First-principles data

Within HSE06 (relaxed in HSE06), fluorine incorporated in place of oxygen in a low-density amorphous InGaZnO4 network (mass density 5.53 g/cm³) (fourfold O site in the pristine host, with Ga at 1.87 Å and In at 2.11, 2.24 and 2.42 Å) (remark: a learned potential made the glass; not checked against measurements; one site in one model; includes a lasting rearrangement of the glass) is found to have a transition level below conduction band (+1/-1) of -0.90 eV.